DFT results

SnSi7C8 (Fmm2)
functional: rSCAN
remark: doubtful: it includes the strain energy of another functional's geometry
enthalpy of formation: -0.18 eV atom⁻¹

TaNbNi2Si2 (No. 31)
functional: r2SCAN
enthalpy of formation: -0.74 eV atom⁻¹

Li2TeCl6 (No. 162), two-dimensional crystal, 1-layer
functional: rVV10
enthalpy of formation: -1.29 eV atom⁻¹

TaNb6 (I4/mmm)
functional: SevenNet-0 (machine-learned potential)
enthalpy of formation: -0.01 eV atom⁻¹

LiBaBiI3Cl3 (No. 1)
functional: SevenNet-l3i5 (machine-learned potential)
enthalpy of formation: -1.46 eV atom⁻¹

Ni4CuSe8 (No. 216)
functional: rev-vdW-DF2
remark: doubtful: it includes the strain energy of another functional's geometry
enthalpy of formation: -0.26 eV atom⁻¹

CdSnAsP (No. 24)
functional: rev-vdW-DF2
enthalpy of formation: -0.06 eV atom⁻¹

Li2BaSiSTe2Se (No. 8)
functional: LDA
enthalpy of formation: -1.13 eV atom⁻¹